Calculations on a Ga atom (bonded to 4 O; 2.43 Å from the defect) at interstitial H (charge +1; as a hydroxyl; nearest metals Ga at 2.4 Å, Zn at 2.5 Å, In at 2.9 Å, Zn at 2.9 Å and Zn at 3.0 Å) in low-density a-InGaZnO$_4$ (ρ = 5.24 g/cm³) with r2SCAN (remark: such values missed their lab check; a learned potential made the glass; includes a lasting rearrangement of the glass) yield a quadrupole coupling C_Q of ⁷¹Ga of 19.7 MHz and a field-gradient asymmetry η of 0.75.